Computed values

EV93 run on MnV4 (R-3m) finished: density of states N(E) averaged over approximately E_F ± 0.2 eV = 1.074 states/eV per atom
PET-OMAD-S (machine-learned potential) run on TaMoAsBi (Imm2) (remark: doubtful: it relaxed to a cell whose proportions differ from the given one's by over 8%; without LO-TO splitting) finished: highest Γ-point phonon frequency = 262 1/cm
r²SCAN+SOC run on Sc3GeN (Pm-3m) finished: density of states N(E) averaged over approximately E_F ± 0.2 eV = 0.562 states/eV per atom
r2SCAN run on AlB4N5 (I-4), uniaxially strained by -3% along [001] finished: computed direct band gap = 5.608 eV